formula; space group; system; method; remark; result
Pb₃Sn₃SeS₅; #8; +1.5% biaxial strain in the (100) plane; r²SCAN; without LO-TO splitting; highest optical phonon frequency at Γ 238 cm-1
WHfMo₂S₈; #187; -; HSEsol+SOC; -; calculated E_gap 0.0 eV
V4Si3GeS4; I-42m; -; rev-vdW-DF2; -; average DOS within approximately ±0.4 eV of the Fermi level 0.637 states/eV per atom
AlNbO₄; #65; -1% biaxial strain in the (100) plane; HSE; -; "maximum first-shell bond length around aluminum 1.919 angstrom; out-of-plane strain normal to (100) 0.212 %"
NaAgSe; #194; -; r²SCAN; -; V/N 22 Å³/atom
CdCN₂; #166; -; GGA-PBEsol; without LO-TO splitting; highest optical phonon frequency at Γ 2042 cm-1
Zn₄TaNbN₆; #5; -; HISS; -; calculated E_gap 3.3 eV
Nb₆Cu₅Rh; #12; -; GGA-PBEsol; -; V/N 15 Å³/atom
In₂CdF₄; #139; +3.6% biaxial strain in the (001) plane, other dimensions held; r2SCAN+rVV10; -; "mean NN distance 2.395 angstrom; shortest bond length from In to its first coordination sphere 2.420 angstrom; maximum first-shell bond length around indium 2.420 angstrom"
Mg₂CdO₃; #63; -; GGA-PBEsol; -; formation energy -2.1 eV/atom
LuWF₆; #225; -; r²SCAN; -; "density 5.424 g/cm3; mean NN distance 2.050 angstrom; unit-cell edge length a 8.335 angstrom; mean Lu-site bond distance (CN = 6) 2.128 angstrom"
BaSr₃Au₂O₄I₂; #8; -; GGA-PBEsol; -; "ε∞ (isotropic average) 4.293; orientationally averaged refractive index in the long-wavelength limit 2.072"
PbTiF₆; #225; +3% uniaxial strain along [001], other dimensions held; r²SCAN; -; εs 19
VGeO4; I-4; -1% uniaxial strain along [001]; PBEsol+SOC; -; magnetic moment per atom 0.2 Bohr magnetons per atom
SiGeS2Se2; P-3m1; -; rVV10; -; "C33 35.55 GPa; C44 7.09 GPa; Voigt-Reuss-Hill Poisson ratio ν_VRH 0.307"
CaAgCuSi₂; #119; at 6 GPa; r2SCAN+SOC; -; V/N 17 Å³/atom